First-principles data

Crystal, Space group, Case, Method, Result
TiIr2PtSi4, Pm, [010] axis strained uniaxially by -3%, r2SCAN meta-GGA, "average DOS within approximately ±0.2 eV of the Fermi level 0.445 states/eV per atom; strain energy Es 3.296 meV atom⁻¹; uniaxial stress (+ tensile, − compressive) -1.994 GPa"
PdNiZn2, P4/mmm, [110] axis strained uniaxially by +1.6%, TPSS, average DOS within approximately ±0.2 eV of the Fermi level 0.382 states/eV per atom; mean carrier speed at the Fermi energy 6.263 10⁵ m/s
TiPb2TaO6, Fm-3m, -, rSCAN, average DOS within approximately ±0.2 eV of the Fermi level 0.298 states/eV per atom
CuCoAl2, Fm-3m, in the IrCoAl2 lattice, DFT (PBEsol), average DOS within approximately ±0.2 eV of the Fermi level 0.544 states/eV per atom; mean carrier speed at the Fermi energy 5.297 10⁵ m/s; largest local magnetic moment (spin contribution) 0.000 μB
TiNbCu4, F-43m, +1% (001) biaxial strain, DFT-LDA, average DOS within approximately ±0.2 eV of the Fermi level 1.671 states/eV per atom; strain energy Es 1.753 meV atom⁻¹; average of the two in-plane principal stresses (tension taken as positive) 2.278 GPa
LuRe2SiC, Cmcm, -, DFT (PBEsol), average DOS within approximately ±0.2 eV of the Fermi level 0.432 states/eV per atom
Ag4AsF, R-3m, -, r2SCAN meta-GGA, average DOS within approximately ±0.2 eV of the Fermi level 0.158 states/eV per atom
W2Si3, Fmmm, -, WC, average DOS within approximately ±0.2 eV of the Fermi level 0.500 states/eV per atom
body-centered cubic molybdenum, -, -, DFT (PBEsol), average DOS within approximately ±0.2 eV of the Fermi level 0.631 states/eV per atom; mean carrier speed at the Fermi energy 7.742 10⁵ m/s
Ta2NbN3, Cm, -1% (001) biaxial strain, DFT (PBEsol), average DOS within approximately ±0.2 eV of the Fermi level 0.056 states/eV per atom; strain energy Es 5.290 meV atom⁻¹; average of the two in-plane principal stresses (tension taken as positive) -7.868 GPa
V4Zn5, I4/mmm, "+1.6% biaxial strain parallel to (001), zero out-of-plane strain", DFT-LDA, average DOS within approximately ±0.2 eV of the Fermi level 0.651 states/eV per atom; strain energy Es 7.126 meV atom⁻¹; average of the two in-plane principal stresses (tension taken as positive) 5.428 GPa
Ge5SiC2, R3m, +2% (0001) biaxial strain, DFT (PBE), average DOS within approximately ±0.2 eV of the Fermi level 0.057 states/eV per atom; strain energy Es 8.058 meV atom⁻¹; average of the two in-plane principal stresses (tension taken as positive) 3.637 GPa